DFT results

According to r2SCAN, S impurity at the bcc-Mo Σ13(431)[-111] STGB (substitutional at a Mo site 1.7 Å from the GB plane, one solute per 1.01 nm²) (remark: this method missed its lab check) has an E_seg relative to a substitutional site in bulk Mo (negative if bound) of -1.67 eV.